Within r2SCAN meta-GGA, α-TiPd is found to have a calculated density of 8.25 g/cm^3.
RbFeS2 [Immm] was studied in r2SCAN+rVV10, where its calculated density equals 3.29 g/cm^3. Experiment gives RbFeS2 (C2/c) a density of 3.21 g/cm³ (X-ray density, X-ray diffraction).
Within r2SCAN meta-GGA, tetragonal La₂Cu₃Ga₄Ge [P-4m2, No. 115] is found to have a calculated density of 7.29 g/cm^3.
Within r2SCAN meta-GGA, cubic Mo₆RuGa [Pm-3, No. 200] is found to have a calculated density of 10.2 g/cm^3.
trigonal SrGa₂Ge₂ [P-3m1, No. 164] was studied in r2SCAN meta-GGA, where its calculated density equals 5.33 g/cm^3.
Within r2SCAN meta-GGA, Ba5Ta2O10 [Cmc21] is found to have a calculated density of 6.88 g/cm^3.
tetragonal CaRhIrAs₂ [I-4m2, No. 119] was studied in r2SCAN meta-GGA (remark: elastically unstable), where its calculated density equals 8.57 g/cm^3.
Sr2InTaO6 [I4/m] was studied in r2SCAN meta-GGA, where its calculated density equals 7.01 g/cm^3.
Within r2SCAN+U, trigonal Sn₂MoO₆ [P321, No. 150] is found to have a calculated density of 6.72 g/cm^3.
Within r2SCAN+rVV10, HgBi2 [I4/mmm] is found to have a calculated density of 11 g/cm^3.
SrCuRuO5 [C2/c] was studied in r2SCAN meta-GGA, where its calculated density equals 5.47 g/cm^3.
tetragonal La₂Ag₃In₄Ga [P-4m2, No. 115] was studied in r2SCAN meta-GGA, where its calculated density equals 7.73 g/cm^3.
Within r2SCAN meta-GGA, CsCl-type ScSb (remark: elastically unstable) is found to have a calculated density of 5.84 g/cm^3.
NiPtCuAl [F-43m] was studied in r2SCAN meta-GGA (remark: elastically unstable), where its calculated density equals 11.3 g/cm^3.
Within r2SCAN meta-GGA, rhombohedral Cu₃Hf₃S₈ [R-3m, No. 166] is found to have a calculated density of 6.00 g/cm^3.
trigonal Sr₃NiGe₂O₈ [P-3m1, No. 164] was studied in r2SCAN+U, where its calculated density equals 5.24 g/cm^3.
monoclinic Bi₂Sn₃S₈ [C2/m, No. 12] was studied in r2SCAN+rVV10, where its calculated density equals 5.02 g/cm^3.
orthorhombic Ag₂BiGeSe₄ [Pmn2₁, No. 31] was studied in r2SCAN+rVV10, where its calculated density equals 6.64 g/cm^3.
monoclinic BaInTe₂ [P2₁/c, No. 14] was studied in r2SCAN+rVV10, where its calculated density equals 5.22 g/cm^3.
Within r2SCAN+U, orthorhombic MnTaO₅ [Pnma, No. 62] is found to have a calculated density of 4.70 g/cm^3.
BaSrRhO3 [C2/m] was studied in r2SCAN meta-GGA, where its calculated density equals 6.44 g/cm^3.
monoclinic In₃SiF₇ [Cm, No. 8] was studied in r2SCAN+rVV10, where its calculated density equals 4.58 g/cm^3.
Within r2SCAN+rVV10, AuGaTe4 [C2/m] is found to have a calculated density of 8.05 g/cm^3.
TiBO3 [C2/c] was studied in r2SCAN+U, where its calculated density equals 3.73 g/cm^3.